Computed values

Compound, Symmetry, System, Method, Remark, Result
Pd2NiF8, C2/m, -, SOGGA, not the ground state; doubtful, net magnetic moment 0.19 μB per atom
ordered Sc0.5Ga0.5N(10-10), R-3m, 4.5 Å film, DFT-PBEsol, -, surface energy 2.34 J/m²
MgPb3S2Se2(10-10), R-3m, 3.6 Å film, DFT-PBEsol, -, surface energy 0.48 J/m²
ZrNbV4, F-43m, -, LAK, -, density of states within about 0.4 eV of the Fermi level 1.644 states/eV per atom
TaW3S7Te, P1, "neutral vacant S site (Va_S) (site 5 of 7), 24-atom cell, from the pure elements", rVV10, doubtful: it relaxed to a cell whose proportions differ from the given one's by over 8%, formation energy 3.30 eV
Ba4SiCl4(110), C2/m, 13.2 Å film, WC, doubtful: it includes the strain energy of another functional's geometry, surface energy 0.43 J/m²
Sc2SbS, R-3m, -, SevenNet-l3i5 (machine-learned potential), without LO-TO splitting, highest zone-center phonon frequency 315 cm⁻¹
LiBa2RuO6, Fm-3m, -, DFT-PBEsol, -, density of states within about 0.4 eV of the Fermi level 0.537 states/eV per atom; largest spin moment on one atom 0.000 μB